First-principles data

With PBEsol ΔSCF on r2SCAN+rVV10 geometries, we obtain for a C atom (in C6H17HfN2S; bonded to 2 H, N and C; one of 2 alike) of the adsorbed product of the step O-Hf(NEtMe)3* + H2S → O-Hf(NEtMe)2(SH)* + HNEtMe (earlier: Hf(NEtMe)4 binds at O-H and loses NEtMe as HNEtMe) on (101) face of alpha-cristobalite SiO2 carrying 4.9 hydroxyls per square nanometre as single silanols (areal coverage of 0.61 per square nanometer) (remark: its lab check passed, but had no case like this; the product may have lower forms) a core-level C 1s binding energy (from the vacuum level of the adsorbate-free surface, calibrated to one measured line) of 290.56 eV.
Calculations on a Cl atom (bonded to Mo, and to Ta of the surface; Cl-Mo 2.52 Å, Cl-surface Ta 2.46 Å; one of 2 alike) of intact adsorbed MoCl5 on distorted cubic TaN(100) without adsorbates (areal coverage of 0.65 per square nanometer) with RPBE ΔSCF on r2SCAN+rVV10 geometries (remark: not checked against measurements; the thin slab distorts; the surface is metastable, as it has a lower form; may be in another magnetic state; the slab is probably too thin, so it may be 0.4 eV off) yield a core-level Cl 2p3/2 binding-energy shift (relative to Cl bonded to H in gaseous HCl, after adding the adsorbate-free surface's work function) of -5.16 eV.
Calculations on interstitial Ni in InAl3P4 (P-43m) (an ordered alloy) with DFT-HSE06 (remark: a lower state may be missing; this method missed its lab check) yield a lowest stable charge of 0.00 e.
With DFT-HSE06, we obtain for substitutional Ca on the La site complexed with substitutional Ca on the La site (Ca_La–Ca_La) in rhombohedral lanthanum aluminum oxide (global-minimum configuration found for each charge state) (remark: rough, as the host's stress is far from linear; the supercell may bias an open shell's anisotropy; a charge isn't stable at this strain; not checked against measurements) a change in formation energy at a hydrostatic volume change of -1.5% (charge +1, Fermi level at the valence band top) of -62 meV, a change in formation energy at a hydrostatic volume change of +1.5% (charge +1, Fermi level at the valence band top) of 51 meV, a change in formation energy at +2% biaxial strain in the (001) plane (charge +1, Fermi level at the valence band top) of -7 meV, a change in formation energy at -1% strain under uniaxial stress along [100] in the most favourable orientation (charge +1, Fermi level at the valence band top) of 61 meV and a change in formation energy at +1% strain under uniaxial stress along [100] in the most favourable orientation (charge +1, Fermi level at the valence band top) of 13 meV.